Computed values

crystal, symmetry, system, method, remark, result
an extra Ti atom in amorphous Si4O5N2, -, "charge 0, mean over cells' lowest sites", PBEsol on r2SCAN geometries, not checked against measurements; a learned potential made the glass, solution energy referenced to bulk Ti 0.69 eV; solution energy relative to a free Ti atom -5.13 eV
reaction NiCp2(g) + 10 HCOOH(g) → Ni(s) + 20 CO(g) + 15 H2(g), -, -, optB88-vdW//rev-vdW-DF2, "this method missed its lab check, putting depositions too far uphill", "electronic energy change of the reaction, ΔE 20.71 eV; ΔG_rxn (200 °C, each gas at 1 bar) 0.87 eV; ΔG_rxn (300 °C, each gas at 1 bar) -2.45 eV; ΔG_rxn (400 °C, each gas at 1 bar) -5.78 eV"
amorphous In-Ga oxide (In:Ga = 2:1), -, "O atom (bonded to 3 In and 1 Ga; 2.69 Å from the defect) at an O vacancy holding two H (charge +2; as one H on metal and a hydroxyl; the missing O was bonded to 1 In and 2 Ga; nearest metals Ga at 1.8 Å, Ga at 2.0 Å, In at 2.6 Å, In at 3.3 Å and In at 3.3 Å)", LAK on r2SCAN geometries, such values missed their lab check; a learned potential made the glass; includes a lasting rearrangement of the glass, electric quadrupole coupling constant C_Q of the O-17 nucleus -1.68 MHz
HfO2, Pca21, "Si on Hf's site next to a vacancy of Hf, charge -4, C1 symmetry", RPBE at r2SCAN's lattice, -, minimum Si-O bond distance at the defect site 1.588 Å